- a parallel bilayer of CdCl2 on GaSe sliding from AbbA BcA to AbbA CaB stacking, sites lettered from the bottom, anions in capitals, strained to a common lattice: r²SCAN+rVV10 (remark: not checked against measurements; the shear stress is rough) peak interlayer shear stress (out of AbbA CaB stacking) 249 MPa
- a bilayer of BiTeCl (Te-Bi-Cl from the bottom) sliding from AbC AbC to AbC BcA stacking, sites lettered from the bottom, anions in capitals: LDA (remark: not checked against measurements) peak sliding shear stress from the AbC AbC stacking configuration 356 MPa